{"formula": "Mg3TiCo3Rh", "sg": "I212121", "xc": "PBEsol", "electronic density of states near the Fermi level (within about 0.4 eV) [states/eV per atom]": 0.989, "Mg3TiRh4–Mg3TiCo4 mixing energy (P4/mmm endmembers as reference) [meV per atom]": 5.638}